Computed values

Compound & Symmetry & Theory & Result \\
\hline
Mg$_{2}$Ru$_{2}$Sn intermetallic & #127 & DFT (r2SCAN) & Ru NQCC (absolute value) 84.4 MHz; highest zero-field quadrupole resonance frequency of the Ru nuclei 25.2 MHz; V$_{zz}$(Sn) 32.9 ×10²¹ V/m²; EFG asymmetry parameter η at the Sn site 0.00 \\
lanthanum zinc nitride (La$_{6}$Zn$_{2}$N) & #14 & DFT (r2SCAN) & 2p orbital population per N atom (occupied states) 3.9; normalized first moment of the occupied N 2p projected density of states about E$_{F}$ -3.40 eV \\
Sr2AgSn & Fm-3m & DFT (r2SCAN) & free-carrier plasma frequency 3.59 eV; rms band velocity at the Fermi level 4.59 ×10⁵ m/s; product of electrical resistivity ρ and carrier mean free path λ 21.8 ×10⁻¹⁶ Ω m² \\
Pd3Se2 & Cmcm & DFT (r2SCAN) & C$_{44}$ 30.7 GPa; C$_{55}$ 28.6 GPa; C$_{66}$ 26.5 GPa \\